Simulation summary

r2SCAN+D3(BJ)-ATM run on ZrPd2 (I4/mmm) finished: volume = 17.0 Å³ per atom
DFT-PBEsol run on Sc3NiAl5 (P-62m) finished: elastic constant C33 = 151.8 GPa, elastic constant C44 = 95.34 GPa, Poisson's ratio (Hill average) = 0.211, longitudinal speed of sound in a polycrystal = 7.353 km/s, transverse speed of sound in a polycrystal = 4.449 km/s, elastic Debye temperature = 566.1 K